r2SCAN+rVV10 run on wurtzite ZnO with Ce on 2.08% of the cation sites and compensating vacancies on 2.08% of the cation sites, stress-free, one quasi-random Zn46CeO48 cell (remark: not checked against measurements) finished: static dielectric constant in the c-plane, strain-clamped = 10.73, ε∥(0) for E ∥ c at fixed strain = 10.29
hybrid DFT (HSE06) run on wurtzite GaN with Be on 4.17% of the cation sites and Zr on 4.17% of the cation sites, stress-free, one quasi-random Ga44Be2Zr2N48 cell (remark: not checked against measurements) finished: static dielectric constant in the c-plane, strain-clamped = 9.67, ε∥(0) for E ∥ c at fixed strain = 10.93
DFT (LDA) run on wurtzite GaN with As on 4.17% of the anion sites, stress-free, Ga48N46As2 cell (remark: not checked against measurements) finished: static dielectric constant in the c-plane, strain-clamped = 10.24, ε∥(0) for E ∥ c at fixed strain = 11.67
hybrid DFT (HSE06) run on AlN in the wurtzite structure with 25% Mg and 25% Hf cation substitution and sequential dopant filling of adjacent basal planes, stress-free, Al24Mg12Hf12N48 cell finished: static dielectric constant in the c-plane, strain-clamped = 9.29, ε∥(0) for E ∥ c at fixed strain = 10.33
DFT (LDA) run on (Mg, Zr)-codoped wurtzite AlN (25% and 25% of cation sites, respectively) with alternating doped and undoped basal planes, stress-free, Al24Mg12Zr12N48 cell finished: static dielectric constant in the c-plane, strain-clamped = 10.94, ε∥(0) for E ∥ c at fixed strain = 13.51
r2SCAN+rVV10 run on strontium- and germanium-codoped wurtzite AlN, with 25% and 25% of cation sites occupied, respectively, stress-free, one quasi-random Al24Sr12Ge12N48 cell finished: static dielectric constant in the c-plane, strain-clamped = 10.95, ε∥(0) for E ∥ c at fixed strain = 12.87
r2SCAN+rVV10 run on gallium- and gadolinium-codoped wurtzite AlN, with 4.17% and 4.17% of cation sites occupied, respectively, stress-free, one quasi-random Al44Ga2Gd2N48 cell finished: static dielectric constant in the c-plane, strain-clamped = 8.25, ε∥(0) for E ∥ c at fixed strain = 9.69